We ran r²SCAN on an In atom (bonded to 6 O; 3.63 Å from the defect) at an O vacancy holding one H (charge -1; as H on metal; the missing O was bonded to 1 In and 3 Ga; nearest metals Ga at 2.0 Å, Ga at 2.2 Å, Ga at 2.5 Å, In at 2.5 Å and In at 2.9 Å) in non-crystalline InGaZnO4 (remark: such values missed their lab check, which had only other elements; a learned potential made the glass; metals trap two of the electrons, and in HSE06 such forms are almost never as stable as charge +1) and found that its ¹¹⁵In NQCC (C_Q) is 228 MHz and its asymmetry parameter η of the electric field gradient tensor is 0.47.

We ran r²SCAN on an In atom (bonded to 4 O; 3.39 Å from the defect) at an O vacancy holding one H (charge +1; as H on metal; the missing O was bonded to 2 In and 2 Zn; nearest metals In at 2.0 Å, Zn at 2.2 Å, In at 2.3 Å, Zn at 2.6 Å and In at 3.4 Å) in amorphous In-Ga-Zn oxide (In:Ga:Zn = 4:2:3) (remark: such values missed their lab check, which had only other elements; a learned potential made the glass) and found that its ¹¹⁵In NQCC (C_Q) is -338 MHz and its asymmetry parameter η of the electric field gradient tensor is 0.59.